WRuNi2 [I-4m2]
functional: r2SCAN+rVV10
electronic density of states near the Fermi level (within about 0.4 eV): 0.910 states/eV per atom

TiMo2Si6 [C222]
functional: r²SCAN
electronic density of states near the Fermi level (within about 0.4 eV): 0.331 states/eV per atom

Mo3SnS6Se2 [P3m1], point defect N_{S} (site 2 of 6), 1 out of 18
functional: HSE06
electronic density of states near the Fermi level (within about 0.4 eV): 0.065 states/eV per atom

niobium(IV) selenide [P6_3/mmc]
functional: BEEF-vdW
electronic density of states near the Fermi level (within about 0.4 eV): 0.638 states/eV per atom

Ba2Ag4BiAs3 [P-4m2], point defect Ag_{i}[0], 30 atoms/cell
functional: r2SCAN+SOC
electronic density of states near the Fermi level (within about 0.4 eV): 0.210 states/eV per atom

L12 Pt3Ag, point defect Nb_{Pt}, 1 out of 24
functional: r²SCAN
electronic density of states near the Fermi level (within about 0.4 eV): 0.701 states/eV per atom

Sr4Zn [I4/mmm], point defect Zn_{i}[0], 25 atoms/cell
functional: HSE12s
electronic density of states near the Fermi level (within about 0.4 eV): 0.937 states/eV per atom

Zr5Rh2Pt [Fmmm]
functional: MS-PBEl
electronic density of states near the Fermi level (within about 0.4 eV): 1.114 states/eV per atom

Ru3PtAl4 [R-3m]
functional: MGGAC
electronic density of states near the Fermi level (within about 0.4 eV): 0.296 states/eV per atom

vanadium(II) sulfide [P-6m2], point defect In_{V}, 1 out of 18
functional: TASK
electronic density of states near the Fermi level (within about 0.4 eV): 0.691 states/eV per atom

ScPd5Sb [P4/mmm], point defect Sc_{Sb}[0], 28 atoms/cell
functional: AM05
electronic density of states near the Fermi level (within about 0.4 eV): 0.257 states/eV per atom

ScPd [Pm-3m]
functional: r2SCAN+SOC
electronic density of states near the Fermi level (within about 0.4 eV): 0.635 states/eV per atom

URhAl [P-62m], point defect Ru_{Rh} (next to 6 Al and 3 U), 11.1% Ru substitution
functional: r²SCAN
electronic density of states near the Fermi level (within about 0.4 eV): 1.067 states/eV per atom
spin polarization near the Fermi level: 41.84 %
net magnetic moment of the simulation cell (spin only): 19.56 μB
largest local spin magnetic moment μ_spin: 2.120 μB

MgMnSn [P4/nmm], point defect Cd_{Mg}, 1 out of 8
functional: GAM
electronic density of states near the Fermi level (within about 0.4 eV): 0.571 states/eV per atom
spin polarization near the Fermi level: -39.60 %
net magnetic moment of the simulation cell (spin only): 30.28 μB
largest local spin magnetic moment μ_spin: 3.808 μB

Hf5Ru6Sn [Immm], point defect Sc_{Hf} (site 2 of 3), 20% Sc substitution
functional: r²SCAN
electronic density of states near the Fermi level (within about 0.4 eV): 0.293 states/eV per atom

TaW3S5Te3 [Pm], point defect V_{Te}[0] (site 1 of 3), 24 atoms/cell
functional: LDA
electronic density of states near the Fermi level (within about 0.4 eV): 0.394 states/eV per atom

Ba2CuO3 [Immm], N substituting for O (next to 1 Cu), 16.7% N
functional: r²SCAN
electronic density of states near the Fermi level (within about 0.4 eV): 0.280 states/eV per atom

Sc6NbO12 [R-3]
functional: PBEsol
electronic density of states near the Fermi level (within about 0.4 eV): 0.589 states/eV per atom

Mn2CoB2 [Cmmm], point defect Al_{Co}, 1 out of 6
functional: r²SCAN
electronic density of states near the Fermi level (within about 0.4 eV): 0.364 states/eV per atom
spin polarization near the Fermi level: 28.80 %
net magnetic moment of the simulation cell (spin only): 40.57 μB
largest local spin magnetic moment μ_spin: 2.907 μB

VIr3 [Pm-3m], point defect W_{V}, 1 out of 8
functional: LDA
electronic density of states near the Fermi level (within about 0.4 eV): 0.686 states/eV per atom

Ir5RhSn8 [P1]
functional: r²SCAN
electronic density of states near the Fermi level (within about 0.4 eV): 0.490 states/eV per atom
energy relative to the composition-weighted average of Rh3Sn4 and Ir3Sn4 in their C2/m forms: -1.693 meV/atom

BaMo2O6 [P-31m]
functional: SOGGA
electronic density of states near the Fermi level (within about 0.4 eV): 0.455 states/eV per atom
spin polarization near the Fermi level: 52.64 %
largest local spin magnetic moment μ_spin: 0.878 μB

dicobalt boride [I4/mcm], point defect Ta_{Co}, 1 out of 16
functional: PBEsol
electronic density of states near the Fermi level (within about 0.4 eV): 0.972 states/eV per atom
spin polarization near the Fermi level: -39.42 %
net magnetic moment of the simulation cell (spin only): 10.99 μB
largest local spin magnetic moment μ_spin: 1.359 μB

Ca2LaZn2Ga2 [R-3m]
functional: r2SCAN+SOC
electronic density of states near the Fermi level (within about 0.4 eV): 0.493 states/eV per atom